Simulation summary

With DD-PBE0 on HSE06 geometries, we obtain for a H_i-P_Si pair in beta-Si3N4 (charge +1, spin 1/2, about C1 symmetry, nucleus: N with 1 P at 1.66 Å and 2 Si at 1.79 Å, 2.47 Å from the atom with the most spin) (remark: this charge is never the stable one) an a_iso(¹⁴N) of 4.03 MHz, a ¹⁴N anisotropic hyperfine constant b (A∥ = a + 2b) of 2.05 MHz, a ¹⁴N nuclear quadrupole coupling constant of -3.19 MHz and a site spin magnetisation (Voronoi-cell integration) of 0.032 electrons.